Computed values

TaBi₂NaO₆ (R3, #146), +3% (10-10) biaxial strain by r2SCAN meta-GGA → lowest zone-centre optic mode frequency (negative when imaginary) 70.58 cm-1, orientationally averaged electronic relative permittivity ε_r,∞ 4.842, orientationally averaged refractive index in the long-wavelength limit 2.200
Sc2MnAgC (P4/mmm), +1.5% uniaxial strain along [001] by r2SCAN meta-GGA → electronic density of states near the Fermi level (within about 0.4 eV) 0.483 states/eV per atom, highest zone-center phonon frequency of the computed cell 678.6 cm-1, largest single-site spin moment (m_max) 3.173 μB, strain energy E_s 2.389 meV/atom, stress along the uniaxial loading direction (positive for tension) 3.068 GPa
La3Zn2Ga (P4/mmm), +1.5% biaxial strain in the (100) plane, other dimensions held by DFT (PBEsol) → electronic density of states near the Fermi level (within about 0.2 eV) 1.070 states/eV per atom, strain energy E_s 4.049 meV/atom, ⟨σ_∥⟩ (tension positive) 1.647 GPa
BaIrF6 (R-3m) by DFT-LDA → net spin moment 0.12 μB/atom
ordered Ba₂.₅Ca₁.₅Cd (P1, #1) by optB88-vdW (remark: doubtful: it includes the strain energy of another functional's geometry) → E_mix (ref. Ca₄Cd and Ba₄Cd, both I4/m) 23.21 meV/atom
CuTi₂ZrO (I4/mcm, #140), using the ZrTi₂PdO cell parameters by DFT (PBEsol) → resistivity ρ at 300 K 75.2 uOhm cm
AgAu₂ (Immm, #71) by BEEF-vdW → cell volume per atom 18.6 Å^3/atom
CoZr₅ (P4/mmm, #123) by HSEsol → electronic density of states near the Fermi level (within about 0.2 eV) 0.790 states/eV per atom
SrMo2Si2C (P4/mmm) by rVV10 → heat of formation -0.25 eV per atom
AcSr₂NaTe₂Se₂ (P2/m, #10) by r2SCAN meta-GGA (remark: without LO-TO splitting) → highest-frequency Γ mode without LO–TO splitting 174 cm-1
HgCuAgGeTe₄ (I-4, #82) by HSEsol (remark: doubtful: the gap is so narrow that the bands may be inverted) → m_h* (harmonic average over directions) 0.080 mₑ
WTiTa (Imma, #74) by DFT (PBEsol) → heat of formation -0.01 eV per atom